* a-Al2O3 with 7.2 F/nm², reaction Al(NMe2)2* + F* + HNMe2(g) → Al(NMe2)3* + HF(g) at a top Al atom (originally bonded to 2 O and 2 F), 1.11 nm² slab cell: rev-vdW-DF2//r²SCAN+rVV10 (remark: not checked against measurements; a state may be metastable; one patch of a glass that a learned potential made; the surface is metastable, as it has a lower form) reaction energy of ligand uptake 1.09 eV
* fluorinated m-HfO2(-111), F areal density 18.3 × 10¹⁴ cm⁻², reaction Hf* + F* + Hacac(g) → Hf(acac)* + HF(g) at a top Hf atom (originally bonded to already come out onto the surface, 6.3 Å from its site, and has 6 F), for a reconstructed variant of the surface, lateral cell area 1.31 nm²: HSE06-D3(BJ)//r²SCAN+rVV10 (remark: not checked against measurements; the surface has many rebuilt forms, and lower ones may exist; the surface is metastable, as it has a lower form) reaction energy of ligand uptake -1.07 eV
* α-AlF3(01-12), 5c site, reaction AlI2* + F* + HI(g) → AlI3* + HF(g) at a top Al atom (originally bonded to 5 F), 1.92 nm² slab cell: HSE06-D3(BJ)//r²SCAN+rVV10 (remark: not checked against measurements; a state may be metastable) reaction energy of ligand uptake 1.34 eV
* HfF4(100), reaction Hf(acac)2* + F* + Hacac(g) → Hf(acac)3* + HF(g) at a top Hf atom (originally bonded to 6 F), 1.52 nm² cell: rev-vdW-DF2//r²SCAN+rVV10 (remark: not checked against measurements; a state may be metastable) reaction energy of ligand uptake 0.71 eV